Q: What does r2SCAN+rVV10 give for the band of the Si-O stretch of OH bonded to Si (mixed with the bend of OH bonded to Si; motion of the slab's own bonds; 6 modes per cell) at the reacting site before the step O-H* + Mo(NtBu)2(NMe2)2 → O-Mo(NtBu)2(NMe2)* + HNMe2 on (101)-oriented alpha-cristobalite SiO2 with 4.9 Q3 Si-OH surface sites per nm² (1.6 nm² surface cell) (remark: such values missed their lab check in r2SCAN+rVV10)?
A: The harmonic frequency ω of the band's lowest-frequency mode is 890 cm⁻¹, the harmonic vibrational frequency of the band's highest mode is 957 cm⁻¹, the harmonic wavenumber for polarization perpendicular to the surface is 921 cm⁻¹ and the band position (harmonic, electric vector parallel to the surface) is 913 cm⁻¹.